| Compound | Space group | Theory | Computed energy band gap [eV] |
|---|---|---|---|
| Al3Sc6InGa2N12 | P-1 | HSE06 | 2.4 |